{"compound": "initial complex formed between In(OH)Cl2 and H2O in the gas phase before protolytic cleavage to In(OH)2Cl and HCl", "system": "spin multiplicity 1", "method": "ωB97X-D3(BJ)", "In-Cl distance (bond that the reaction breaks) [Å]": 2.31, "In-Cl Mayer bond order (bond that the reaction breaks)": 0.98, "H-O distance (bond that the reaction breaks) [Å]": 0.97, "H-O Mayer bond order (bond that the reaction breaks)": 0.95, "In-O distance (bond that the reaction forms) [Å]": 2.29, "In-O Mayer bond order (bond that the reaction forms)": 0.36}
{"compound": "saddle point for the gas-phase InCl2I + HI → InClI2 + HCl protonolysis reaction", "system": "on the singlet potential energy surface", "method": "ωB97X-D3(BJ)", "In-Cl distance (breaking bond) [Å]": 2.45, "In-Cl Mayer bond order (breaking bond)": 0.67, "H-I distance (breaking bond) [Å]": 1.78, "H-I Mayer bond order (breaking bond)": 0.63, "In-I distance (forming bond) [Å]": 2.82, "In-I Mayer bond order (forming bond)": 0.58}